Simulation summary

When B on C's site next to Sn on C's site in C (Fd-3m) (in its lowest form at each charge) is calculated with HSE06, the ΔV_rel (q = +1, E_F = E_V) is 16.4 Å3, the relaxation volume (charge state +1, electron reservoir at the CBM) is 17.3 Å3, the slope of defect formation energy vs. (001) biaxial tensile strain, charge state +1, Fermi level at VBM is -850 meV/%, the strain sensitivity of the defect formation energy under [110] uniaxial tensile stress, signed minimum over orientations (q = +1, Fermi level at VBM) is -492 meV/% and the upper limit over orientations of the formation energy vs. tensile strain slope, uniaxial stress along [110], charge +1, Fermi energy at the valence band edge is -349 meV/%.

We ran r²SCAN on Cr on In's site in zinc-blende InP (F-43m) (in its lowest form at each charge) and found that its relaxation volume in charge state 0 is -12.4 Å3, its lower bound over defect orientations of the formation energy change per unit tensile biaxial strain in the (001) plane, defect charge 0 is 16 meV/%, its (dE_f/dε_∥)_max over orientations, (001) biaxial strain, tension positive, q = 0 is 64 meV/%, its strain derivative of the defect formation energy for uniaxial stress along [110] (tensile strain positive), charge state 0, minimum over defect orientations is -20 meV/% and its dE_f/dε for uniaxial stress ∥ [110] (ε > 0 in tension, q = 0, max. over orientations) is 36 meV/%.

We ran HSE06 on Ta on Hf's site next to interstitial H in HfO2 (Pca21) (in its lowest form at each charge) (remark: not checked against measurements) and found that its ΔV_rel (q = -1, E_F = E_V) is 2.3 Å3 and its relaxation volume (charge state -1, electron reservoir at the CBM) is 0.9 Å3.

We ran r²SCAN on diffusion of interstitial C in RhSi (Pnma, #62) (at the highest saddle for diffusion along [100], C next to 3 Rh and 2 Si) (remark: rough, from a coarse k-mesh) and found that its V_rel is 9.5 Å3.

We ran PBEsol on a substitutional Zn atom in ferrite (Fe) (remark: the same calculation in RPBE missed its lab check) and found that its V_rel is 1.4 Å3, its dE_f/dε for biaxial strain in the (110) plane, tension positive is -24 meV/% and its ∂E_form/∂ε for [100] uniaxial loading with free lateral relaxation, tensile strain positive is -6 meV/%.

We ran HSE06 on the Mg-C pair (Mg(B)–C(B)) in c-BN (in its lowest form at each charge) (remark: not checked against measurements) and found that its relaxation volume in charge state 0 is 8.5 Å3, its lower bound over defect orientations of the formation energy change per unit tensile biaxial strain in the (001) plane, defect charge 0 is -361 meV/%, its (dE_f/dε_∥)_max over orientations, (001) biaxial strain, tension positive, q = 0 is -319 meV/%, its strain derivative of the defect formation energy for uniaxial stress along [110] (tensile strain positive), charge state 0, minimum over defect orientations is -200 meV/% and its dE_f/dε for uniaxial stress ∥ [110] (ε > 0 in tension, q = 0, max. over orientations) is -155 meV/%.

We ran r²SCAN on the Zn-C pair (Zn(Al)–C(O)) in α-Al₂O₃ (in its lowest form at each charge) (remark: not checked against measurements) and found that its ΔV_rel (q = +2, E_F = E_V) is 11.0 Å3 and its relaxation volume (charge state +2, electron reservoir at the CBM) is 26.9 Å3.

When Ag on Ga's site in zinc-blende GaP (F-43m) (in its lowest form at each charge) is calculated with r²SCAN (remark: not checked against measurements), the ΔV_rel (q = -2, E_F = E_V) is 4.9 Å3, the relaxation volume (charge state -2, electron reservoir at the CBM) is 11.0 Å3, the slope of defect formation energy vs. (001) biaxial tensile strain, charge state -2, Fermi level at VBM is -31 meV/% and the dE^f/dε under [110] uniaxial tension, charge state -2, E_F = E_V is -15 meV/%.